LaRh2Si2N (#139), O(N) center, sublattice concentration 1/5 by SevenNet-l3i5 (machine-learned potential) -> substitution energy -1.45 eV
magnesium aluminum oxide MgAl2O4 (#63), Ge(Mg) center, sublattice concentration 1/6 by TPSS (remark: doubtful: it includes the strain energy of another functional's geometry) -> substitution energy 5.01 eV
La-Cu-Ga compound LaCu2Ga3 (#191), Sn(Ga) center, sublattice concentration 1/18 by r²SCAN -> substitution energy 0.57 eV
titanium indium sulfide Ti3InS6 (#148), Ni(In) center, sublattice concentration 1/4 by BEEF-vdW (remark: doubtful: it includes the strain energy of another functional's geometry) -> substitution energy 1.95 eV
Ga4NP2As (#8), Te(P) center (site 2 of 2), sublattice concentration 1/8 by LDA (remark: doubtful: it includes the strain energy of another functional's geometry) -> substitution energy 1.07 eV
In-Sn-Bi compound In5Sn2Bi5 (#12), Ge(Bi) center (12-fold site), sublattice concentration 1/15 by r²SCAN (remark: doubtful: it includes the strain energy of another functional's geometry) -> substitution energy 0.68 eV
ordered HfS0.5Se1.5 (#10), P(S) center, sublattice concentration 1/4 by PET-OMat-S+D3(BJ) (machine-learned potential) -> substitution energy 2.38 eV
L12 PdCu3, Sc(Pd) center, sublattice concentration 1/8 by PBEsol -> substitution energy -0.11 eV
rubidium silver bromide Rb2AgBr3 (#62), Pb(Ag) center, sublattice concentration 1/8 by r2SCAN+rVV10 (remark: doubtful: it includes the strain energy of another functional's geometry) -> substitution energy 1.06 eV
fluorite-type PtAl2, Cr(Pt) center, sublattice concentration 1/8 by HSE06 (remark: doubtful: it includes the strain energy of another functional's geometry) -> substitution energy 4.23 eV
Ti-Rh compound TiRh3 (#221), Cr(Ti) center, sublattice concentration 1/8 by HSE06 (remark: doubtful: it includes the strain energy of another functional's geometry) -> substitution energy 3.70 eV
zirconium tungsten titanium telluride Zr2WTiTe8 (#2), Sc(Zr) center, sublattice concentration 1/6 by r2SCAN+rVV10 -> substitution energy -0.40 eV
ordered TiW0.5Mo0.5Se4 (#44), Sb(Se) center (site 3 of 4), sublattice concentration 1/16 by r²SCAN (remark: doubtful: it includes the strain energy of another functional's geometry) -> substitution energy 2.15 eV
Ge7SSe3Te3 (#8), Sb(Ge) center (site 2 of 7), sublattice concentration 1/28 by PET-MAD-S 1.6 (machine-learned potential) -> substitution energy 0.36 eV
tantalum molybdenum nitride TaMoN (#129), Cr(Mo) center, sublattice concentration 1/8 by r²SCAN -> substitution energy 0.36 eV
RbVP2S7 (#5), Sb(S) center (site 2 of 4), sublattice concentration 1/28 by r²SCAN -> substitution energy 2.26 eV
strontium calcium zinc nitride SrCa2ZnN (#47), Na(Sr) center, sublattice concentration 1/6 by PBEsol -> substitution energy 0.97 eV
Cu2C3S3 (P-1), Sb substituting for C (site 1 of 3), 1 in 12 by r2SCAN+SOC (remark: doubtful: it includes the strain energy of another functional's geometry) -> substitution energy 2.98 eV
LaCuO3 (R-3c), Lu substituting for La, 1 in 8 by PBEsol -> substitution energy 0.71 eV
Ta3AsP2 (#187), S(P) center, sublattice concentration 1/8 by LDA (remark: doubtful: it includes the strain energy of another functional's geometry) -> substitution energy -0.40 eV
chalcopyrite AgGaTe2, Ti(Ag) center, sublattice concentration 1/8 by r²SCAN -> substitution energy 0.45 eV
platinum boride Pt2B (#194), Sc(Pt) center, sublattice concentration 1/16 by r²SCAN -> substitution energy -2.57 eV
Ga2Se2Te (I41md), Cd substituting for Ga, 1 in 12 by HSE06 (remark: doubtful: it includes the strain energy of another functional's geometry) -> substitution energy 1.37 eV
Nb3WSeTe7 (#8), As(Se) center, sublattice concentration 1/4 by rVV10 (remark: doubtful: the cells may differ in a second way, such as a distortion that only some of them made, so their differences needn't come from the stated change) -> substitution energy 0.92 eV
vanadium iridium germanide V6IrGe (#200), Zn(Ge) center, sublattice concentration 1/4 by PBEsol -> substitution energy 1.26 eV
Sc-Rh-Ga compound Sc2RhGa8 (#65), Hf(Sc) center, sublattice concentration 1/6 by PBEsol -> substitution energy 0.55 eV
CuSbTe (P213), P substituting for Te, 1 in 8 by r2SCAN+SOC (remark: doubtful: it includes the strain energy of another functional's geometry) -> substitution energy 0.49 eV
chromium nitride CrN2 (#194), Nb(Cr) center, sublattice concentration 1/18 by r²SCAN (remark: doubtful) -> substitution energy 0.24 eV
Ba2CuO3 (Immm), Al substituting for Cu, 1 in 5 by PET-OMAD-S (machine-learned potential) -> substitution energy -3.72 eV
pseudobrookite-type MgTi2O5, Ta(Ti) center, sublattice concentration 1/12 by PET-OMat-S+D3(BJ) (machine-learned potential) -> substitution energy 0.39 eV
manganese iron silicide MnFe2Si (#225), Zn(Mn) center, sublattice concentration 1/8 by PBEsol -> substitution energy 0.26 eV
yttrium zirconium silicide Y4ZrSi3 (#162), substitutional vanadium on the Zr site, sublattice concentration 1/4 by SevenNet-0 (machine-learned potential) -> substitution energy 1.47 eV